Simulation summary

We ran PBEsol on MnP-type PtGe in Pnma and found that its net magnetic moment μ is 0.00 μB per atom.
When Ti3PtC in #63 is calculated with r²SCAN, the net magnetic moment μ is 0.00 μB per atom.